compound & symmetry & system & method & remark & result \\
\hline
bcc tantalum & - & at T = 600 K & r²SCAN & metallic, and in good metals electrons carry most of the heat; by r2SCAN, their part is 51 W/(m K) at 300 K; the lattice part leaves out scattering by electrons, so may be too high & κ$_{ph}$ 34 W/(m K); isotopically pure lattice thermal conductivity 34 W/(m K); lattice thermal conductivity κ$_{L}$ for 100 nm grains 24 W/(m K); phonon thermal diffusivity 15 mm²/s; volumetric heat capacity at constant volume 2.28 MJ/(m³ K); heat-capacity-weighted anharmonic phonon linewidth as a percentage of frequency 0.59 \\
BaGa$_{4}$O$_{7}$ & No. 176 & holes in the valence band & r2SCAN+SOC & - & thermoelectric power (TEP) at 600 K with doping of 1e+18 per cubic centimetre 831 μV/K; thermoelectric power (TEP) at 600 K with doping of 1e+19 per cubic centimetre 632 μV/K; thermoelectric power (TEP) at 600 K with doping of 1e+20 per cubic centimetre 434 μV/K; thermoelectric power (TEP) at 600 K with doping of 1e+21 per cubic centimetre 240 μV/K \\